r2SCAN meta-GGA run on Cu₂GaAl₂ (space group Pmmn) finished: resistivity times mean free path along worst axis = 23.8 ×10⁻¹⁶ Ω m²